Formula; System; Theory; Remark; Ionization energy [eV]
ordered SnS₀.₅Se₀.₅; nanosheet; r2SCAN meta-GGA; doubtful: the k-points may have missed a band edge, or a crossing of bands; 4.37
ScBiSe₂Te; nanosheet; DFT (PBE); doubtful; 6.18
WSSe; nanosheet, uniaxial strain of +1.5% parallel to the shortest primitive vector; r2SCAN meta-GGA; doubtful; 5.28
CaPb3I8; sheet, +0.75% biaxial strain in its plane; PBE+D3(BJ); -; 6.51
platinum diselenide; nanosheet; HSE06 hybrid DFT; -; 6.18
calcium chloride; nanosheet, in-plane uniaxial ε = -1.5%, ⊥ shortest lattice translation; DFT-LDA; -; 8.28
zirconium molybdate; nanosheet, in-plane uniaxial ε = +3.2%, ⊥ shortest lattice translation; PBE+U; -; 8.75
SrSn₃O₄; nanosheet; HSE06 hybrid DFT; doubtful; 5.88
germanium monosulfide; nanosheet, strained -0.75% along both in-plane axes; RPBE; -; 4.98
Hf₄Se₄TeS₃; nanosheet; DFT (PBE); doubtful; 5.44
Sn₂Ge₂P₂IBr; nanosheet, strained -0.75% along both in-plane axes; DFT (PBE); doubtful; 5.14
Ge2SSe; sheet, +4% uniaxial strain along a shortest lattice vector, other dimensions held; DFT (PBEsol); -; 4.79